r²SCAN gives Ir<sub>5</sub>VZr<sub>6</sub> (Cmmm, No. 65) an occupation n_4d per Zr atom of 3.0, an occupied Zr 4d band center relative to the Fermi level of -3.10 eV, an occupation n_3d per V atom of 4.1, an occupied V 3d band center relative to the Fermi level of -1.05 eV, an occupation n_5d per Ir atom of 8.0 and an occupied Ir 5d band center relative to the Fermi level of -3.53 eV.

r²SCAN predicts that Co<sub>3</sub>Y (R-3m, No. 166) has a volume-normalized absorption cross section of a small nanosphere in water (400–700 nm) of 14 μm²/μm³ and a volume-normalized absorption cross section of a small nanosphere in water (700–1350 nm) of 4.4 μm²/μm³.

r²SCAN gives Sn<sub>3</sub>Ni<sub>7</sub>Y<sub>2</sub> (Cmce, No. 64) a V/N of 15.8 Å³ per atom.

r²SCAN+rVV10 gives P<sub>2</sub>N<sub>6</sub>H<sub>10</sub>S (P2<sub>1</sub>/c, No. 14) a mean Bader basin volume V<sub>Bader</sub> of P of 4.2 Å3, a mean Bader basin volume V<sub>Bader</sub> of N of 17.3 Å3, a mean Bader basin volume V<sub>Bader</sub> of H of 3.3 Å3 and a mean Bader basin volume V<sub>Bader</sub> of S of 31.8 Å3.

r²SCAN predicts that AgMg<sub>2</sub>Sc (F-43m, No. 216) has a CIE 1976 lightness of 74, a colour parameter a* of 2, a CIELAB b* of 1 and a C* of 3.

r²SCAN predicts that NiNb<sub>2</sub>Se<sub>4</sub> (C2/m, No. 12) has an electric field gradient V<sub>zz</sub> at Ni of -5.27 ×10²¹ V/m², an EFG asymmetry parameter η at the Ni site of 0.30, an absolute value of the nuclear quadrupole coupling constant of nickel of 20.7 MHz, a highest ν<sub>NQR</sub>(Ni) of 10.5 MHz, an electric field gradient V<sub>zz</sub> at Nb of 2.33 ×10²¹ V/m² and an EFG asymmetry parameter η at the Nb site of 0.87.

r²SCAN gives Ga<sub>3</sub>Au<sub>4</sub>AgSr<sub>2</sub> (P-4m2, No. 115) a Drude plasma energy ħΩ_p of 5.22 eV, a Fermi-surface rms average of v<sub>F</sub> of 7.60 ×10⁵ m/s, a product of electrical resistivity ρ and carrier mean free path λ of 14.3 ×10⁻¹⁶ Ω m², a minimum unscreened plasma frequency of 4.50 eV, a max. plasma freq. of 5.55 eV and a ρ × λ (best axis) of 12.1 ×10⁻¹⁶ Ω m².

r²SCAN predicts that MnSm<sub>2</sub>LiS<sub>5</sub> (Cmc2<sub>1</sub>, No. 36) has a density-of-states mass of conduction electrons of 0.76 m0, an effective density of states at the conduction band edge at 300 K of 1.7e+19 per cm³, an energy separation to the next conduction band of the same spin of 0.69 eV, a hole eff. mass of 1.7 m0, a valence-band density-of-states effective mass of 1.8 m0 and a valence band effective density of states N<sub>v</sub> at 300 K of 6.3e+19 per cm³.

r²SCAN shifted to the HSE06 gap predicts that Ba<sub>3</sub>Ga<sub>2</sub>H<sub>6</sub>P<sub>6</sub>O<sub>18</sub> (R-3, No. 148) has a direct absorption onset at α = 1 μm⁻¹ of 7.45 eV, a calculated optical absorption onset relative to E<sub>g</sub> of 0.40 eV, a direct absorption onset at α = 10 μm⁻¹ of 8.11 eV, a direct absorption coefficient at 589 nm of 0.00 per μm and a η<sub>max</sub> of an ideal 0.5 μm thick solar cell (direct transitions only) of 0.0 %.

r²SCAN+U+rVV10 gives Ti<sub>2</sub>TlCl<sub>8</sub> (P-1, No. 2) a shortest Ti–Cl distance of 2.21 Å and a shortest Tl–Cl distance of 3.45 Å.

r²SCAN+rVV10 gives BaAg2SnSe3S (P1) a mean Bader basin volume V<sub>Bader</sub> of Ag of 22.4 Å3, a mean Bader basin volume V<sub>Bader</sub> of Ba of 27.4 Å3, a mean Bader basin volume V<sub>Bader</sub> of Sn of 19.0 Å3, a mean Bader basin volume V<sub>Bader</sub> of Se of 32.1 Å3 and a mean Bader basin volume V<sub>Bader</sub> of S of 28.8 Å3.

r²SCAN predicts that V<sub>4</sub>Am<sub>3</sub>SrO<sub>16</sub> (P-4m2, No. 115) has a V/N of 14.2 Å³ per atom.

r²SCAN+rVV10 gives C5H5BrCuIN2 (P21/c) an energy above hull (E<sub>hull</sub>) of 239 meV per atom, a cohesive energy of the solid of 4.53 eV/atom, a theoretical density of 3.16 g/cc and a DFT+SOC formation energy of -0.070 eV/atom.

r²SCAN gives Pt<sub>9</sub>MnTa<sub>2</sub> (P4/mmm, No. 123) a formation energy of -0.69 eV/atom.

r²SCAN predicts that the 119Sn Mössbauer spectrum of Ba4SrIn5Sn (P-6m2) has a δ<sub>IS</sub> (Sn, rel. to CaSnO<sub>3</sub> or SnO<sub>2</sub>) of 1.98 mm/s, a tin quadrupole splitting Δ of 0.34 mm/s, an electric field gradient V<sub>zz</sub> at Sn of -4.15 ×10²¹ V/m² and an EFG asymmetry parameter η at the Sn site of 0.00.

r²SCAN predicts that InBeTlF<sub>4</sub> (P2<sub>1</sub>/m, No. 11) has a calculated minimum vertical gap between the valence and conduction bands of 2.42 eV and a calculated E<sub>g</sub> (with SOC) of 1.95 eV.